We ran DFT-r2SCAN on rhombohedral Zr<sub>3</sub>Ni<sub>8</sub>Al in R3m and found that its avg. Bader charge (Zr) is 1.50 e, its avg. Bader charge (Ni) is -0.67 e and its avg. Bader charge (Al) is 0.84 e.
When tetragonal Zr<sub>2</sub>Pt<sub>9</sub>Al in P4/mmm is calculated with DFT-r2SCAN, the avg. Bader charge (Zr) is 1.96 e, the avg. Bader charge (Pt) is -0.67 e and the avg. Bader charge (Al) is 2.08 e.
When monoclinic NiCuSi in P2<sub>1</sub>/m is calculated with DFT-r2SCAN, the avg. Bader charge (Ni) is -0.32 e, the avg. Bader charge (Cu) is 0.00 e and the avg. Bader charge (Si) is 0.32 e.
When tetragonal RbTlCeF<sub>6</sub> in P4<sub>2</sub>nm is calculated with DFT-r2SCAN, the avg. Bader charge (Rb) is 0.92 e, the avg. Bader charge (Tl) is 0.91 e, the avg. Bader charge (Ce) is 2.62 e and the avg. Bader charge (F) is -0.74 e.
When monoclinic RhPt<sub>4</sub>B<sub>3</sub> in Cc is calculated with DFT-r2SCAN, the avg. Bader charge (Rh) is -0.07 e, the avg. Bader charge (Pt) is -0.27 e and the avg. Bader charge (B) is 0.38 e.
We ran r2SCAN+rVV10 on RhBi2 in Pnnm and found that its avg. Bader charge (Rh) is -0.54 e and its avg. Bader charge (Bi) is 0.27 e.
When orthorhombic ordered Hg<sub>0.25</sub>Cd<sub>0.75</sub>O in Pmn2<sub>1</sub> is calculated with DFT-r2SCAN, the avg. Bader charge (Hg) is 0.92 e, the avg. Bader charge (Cd) is 1.22 e and the avg. Bader charge (O) is -1.15 e.
We ran r2SCAN+rVV10 on HgCdSe2 in I-42d and found that its avg. Bader charge (Hg) is 0.44 e, its avg. Bader charge (Cd) is 0.80 e and its avg. Bader charge (Se) is -0.62 e.
When tetragonal CsK<sub>2</sub>TaO<sub>4</sub> in I-42m is calculated with DFT-r2SCAN, the avg. Bader charge (Cs) is 0.86 e, the avg. Bader charge (K) is 0.85 e, the avg. Bader charge (Ta) is 2.73 e and the avg. Bader charge (O) is -1.32 e.
When tetragonal PuPd<sub>6</sub>Hg in P4/mmm is calculated with DFT-r2SCAN, the avg. Bader charge (Pu) is 1.48 e, the avg. Bader charge (Pd) is -0.26 e and the avg. Bader charge (Hg) is 0.10 e.
We ran DFT-r2SCAN on hexagonal Y<sub>2</sub>Fe<sub>6</sub>Ge<sub>3</sub> in P-62m and found that its avg. Bader charge (Y) is 1.67 e, its avg. Bader charge (Fe) is 0.00 e and its avg. Bader charge (Ge) is -1.12 e.
When tetragonal K<sub>2</sub>BeSnSe<sub>4</sub> in I-4 is calculated with r2SCAN+rVV10, the avg. Bader charge (K) is 0.82 e, the avg. Bader charge (Be) is 1.64 e, the avg. Bader charge (Sn) is 1.23 e and the avg. Bader charge (Se) is -1.12 e.
When monoclinic ordered Y<sub>3</sub>GeTe<sub>0.5</sub>S<sub>1.5</sub> in C2/m is calculated with DFT-r2SCAN, the avg. Bader charge (Y) is 1.75 e, the avg. Bader charge (Ge) is -2.11 e, the avg. Bader charge (Te) is -1.44 e and the avg. Bader charge (S) is -1.61 e.
We ran DFT-r2SCAN on orthorhombic Y<sub>3</sub>Ir<sub>3</sub>In<sub>2</sub>Sn in Amm2 and found that its avg. Bader charge (Y) is 1.72 e, its avg. Bader charge (Ir) is -1.86 e, its avg. Bader charge (In) is 0.14 e and its avg. Bader charge (Sn) is 0.15 e.
We ran DFT-r2SCAN on monoclinic ordered CaHf<sub>0.5</sub>Ti<sub>0.5</sub>P<sub>2</sub> in P2/m and found that its avg. Bader charge (Ca) is 1.41 e, its avg. Bader charge (Hf) is 1.95 e, its avg. Bader charge (Ti) is 1.67 e and its avg. Bader charge (P) is -1.61 e.
We ran DFT-r2SCAN on orthorhombic Ti<sub>2</sub>PdZn<sub>3</sub> in Cmmm and found that its avg. Bader charge (Ti) is 1.09 e, its avg. Bader charge (Pd) is -0.79 e and its avg. Bader charge (Zn) is -0.47 e.